Calculated properties

Crystal, Symmetry, Theory, Remark, ΔE_mix vs. Fm-3m Al and Fm-3m In [meV per atom]
AlIn₃, Pm-3m, PBEsol, doubtful: it includes the strain energy of another functional's geometry, 111.7